HSE predicts that AlGeSe [R-3m] has a least vertical distance from the electrons' band to the next, near its edge, in HSE06, up to 5 eV of 0.22 eV.
HSE predicts that Be2Sn2AsP3 [C2] has a least vertical distance from the electrons' band to the next, near its edge, in HSE06, up to 5 eV of 0.05 eV.
HSE predicts that AlGeTe3 [P-31m] has a least vertical distance from the electrons' band to the next, near its edge, in HSE06, up to 5 eV of 0.09 eV.
HSE predicts that silicon monotelluride [Cmc21] has a least vertical distance from the electrons' band to the next, near its edge, in HSE06, up to 5 eV of 0.63 eV.
HSE gives InAlSe3 [P61] a least vertical distance from the electrons' band to the next, near its edge, in HSE06, up to 5 eV of 0.11 eV.
HSE gives In5P3S3 [Pmm2] a least vertical distance from the electrons' band to the next, near its edge, in HSE06, up to 5 eV of 1.10 eV.
HSE gives ordered Ge0.125Si0.875 [R3m] a least vertical distance from the electrons' band to the next, near its edge, in HSE06, up to 5 eV of 0.13 eV.
HSE predicts that SrIn2P2 [P63/mmc] has a least vertical distance from the electrons' band to the next, near its edge, in HSE06, up to 5 eV of 0.73 eV.
HSE predicts that ordered ZnSe0.75S0.25 [P-43m] has a least vertical distance from the electrons' band to the next, near its edge, in HSE06, up to 5 eV of 1.17 eV.